Calculated properties

compound	space group	system	theory	remark	result
hexagonal Ti<sub>2</sub>AlN	#194	cleavage on the (10-10) plane, MAX-phase structure, a corrugated cut whose sides interlock by 0.86 Å, with Al outermost on both sides	DFT (r2SCAN)	not checked against measurements; this cut was chosen for its relaxed work, and a flat one may break fewer bonds	rigid work of separation (both faces together, unrelaxed) 4.04 J/m²; peak traction (in rigid separation) 30.3 GPa; opening at the peak traction 0.5 Å; rigid work of separation per broken bond 0.85 eV
rhombohedral LiTaO<sub>3</sub>	#161	cleavage on the (11-20) plane, LiNbO<sub>3</sub>-type, non-planar (corrugated) cut, the two halves interlocking by 0.72 Å, O-terminated on both sides	DFT (r2SCAN)	not checked against measurements	rigid work of separation (both faces together, unrelaxed) 5.10 J/m²; peak traction (in rigid separation) 34.2 GPa; opening at the peak traction 0.6 Å; rigid work of separation per broken bond 1.09 eV
rhombohedral Sb	#166	cleavage on the (01-12) plane, structure type A7, atomic plane spacing at the cut: 2.92 Å	r²SCAN+rVV10 on r²SCAN geometries	not checked against measurements	rigid work of separation (both faces together, unrelaxed) 1.23 J/m²; peak traction (in rigid separation, estimated at r2SCAN's peak opening) 7.84 GPa
cubic TaC	#225	cleavage on the (111) plane, cleaved between atomic layers 1.29 Å apart, one surface C-terminated and the other Ta-terminated	RPBE on rescaled r²SCAN geometries	not checked against measurements; may be of another magnetic state	rigid work of separation (both faces together, unrelaxed) 8.98 J/m²; peak traction (in rigid separation, estimated at r2SCAN's peak opening) 63.7 GPa
cubic CoAl	#221	cleavage on the (110) plane, cleaved between atomic layers 1.99 Å apart, each surface terminated by both Co and Al	r²SCAN+rVV10 on r²SCAN geometries	not checked against measurements; alternating moments, which are left out, would lower it	rigid work of separation (both faces together, unrelaxed) 5.60 J/m²; peak traction (in rigid separation, estimated at r2SCAN's peak opening) 39.1 GPa